Simulation summary

silicon dangling bond with two Si neighbors and one O neighbor, near the interface between Si(001) and HfSiO$_{4}$, 0.6 Å into the Si from interface 2, the lower (001) face of Si against HfSiO4, total charge 0, reaction: Si-Cl + H2O → Si-OH + HCl / r2SCAN+rVV10 (remark: one path at one site in one model; more than one step, with one saddle converged; not checked against measurements) / energy of the transition state relative to the neutral passivated site alone and H2O in the gas: 0.39 eV
Ge dangling bond with three Ge back-bonds in the near-interface region of Ge(001) covered by GeO$_{2}$, 0.9 Å into the Ge from interface 1, total charge 0, reaction: Ge-F + H2O → Ge-OH + HF / r2SCAN+rVV10 (remark: one path at one site in one model; HSE06 and r2SCAN have different tops; not checked against measurements) / energy of the transition state relative to the neutral passivated site alone and H2O in the gas: 0.37 eV
Ge dangling bond with mixed back-bonding (two Si, one Ge) near SiO$_{2}$-covered relaxed Si$_{0.5}$Ge$_{0.5}$(001), 1.4 Å into the Si0.5Ge0.5 from interface 1, total charge 0, reaction: Ge-Cl + H2O → Ge-OH + HCl / RPBE (remark: one path at one site in one model; an end point may not be fully relaxed; more than one step, with one saddle converged; not checked against measurements) / energy of the transition state relative to the neutral passivated site alone and H2O in the gas: 1.68 eV
a Si dangling bond (backed by two Si and one O) near the interface of HfO2 on Si(001), 0.4 Å into the Si from interface 1, the upper (001) face of Si against HfO2, total charge 0, reaction: Si-F + H2O → Si-OH + HF / HSE (remark: one path at one site in one model; an end point may not be fully relaxed; more than one step, with one saddle converged; not checked against measurements) / energy of the transition state relative to the neutral passivated site alone and H2O in the gas: 0.87 eV